| Formula | System | Theory | Remark | Result |
|---|---|---|---|---|
| amorphous In-Ga oxide (In:Ga = 1:5) | Ga atom (bonded to 4 O at 1.84 to 1.89 Å) (the 3rd highest in coupling of 3 such), defect-free, quenched sample 3 | HSE06 on r2SCAN geometries | such values missed their lab check; a learned potential made the glass; the sign means little, as η is near 1 | ⁷¹Ga NMR quadrupolar coupling parameter C_Q -16.7 MHz |
| otherwise hydrogen-covered silicon (110) face | band of the umbrella of SiH3 bonded to Si (mixed with the umbrella of SiH3 bonded to Ge; one mode per cell) at the reacting site after the step Si2H6(g) → SiH3* + SiH3* (at two bonded surface atoms (bare Si and bare Ge)), supercell cross-section 1.3 nm² | rev-vdW-DF2 | not checked against measurements; the product may have lower forms | integrated IR absorption intensity per cell, polarised along the surface normal 150 km/mol |
| neutral Ta atom interacting with a neutral Pb atom in vacuum | state: lowest found, energy reference: free atoms | scalar-relativistic Hartree-Fock | not checked against measurements | interaction potential at an internuclear distance of 0.45 Å 7887.1 eV; interaction potential at an internuclear distance of 0.5 Å 5497.9 eV; interaction potential at an internuclear distance of 0.6 Å 2826.4 eV; interaction potential at an internuclear distance of 0.7 Å 1572.6 eV; interaction potential at an internuclear distance of 0.8 Å 916.5 eV; interaction potential at an internuclear distance of 0.9 Å 554.8 eV |
| Ge-Ge bond oxidation by aqueous peracetic acid (Ge cluster model GeH(GeH<sub>3</sub>)<sub>2</sub>-GeH<sub>3</sub>) | concerted oxidation with 3 additional explicit waters, etchant concentration 1 mol L⁻¹ | LC-ωPBE-D3(BJ)/SMD//B3LYP-D4 | this method missed its lab check; B3LYP-D4 and ωB97M-V disagree, so the saddle may be misplaced; ωB97M-V's barriers for Ge and SiGe are far above those from measured etch rates | base-10 logarithm of the per-bond Eyring rate in s⁻¹ at 25 °C and an etchant concentration of 1 mol L⁻¹ -17.6 |